Calculated properties

According to DFT (r2SCAN), monoclinic Co2Al9 in P21/c, #14 (600 K) (remark: metallic, and in good metals electrons carry most of the heat; by r2SCAN, their part is 26 W/(m K) at 300 K; the lattice part leaves out scattering by electrons, so may be too high) has a phonon thermal conductivity along the a axis of 2.4 W/mK, a lattice thermal conductivity along [010] of 2.2 W/mK and a c-axis phonon thermal conductivity k_ph of 2.4 W/mK.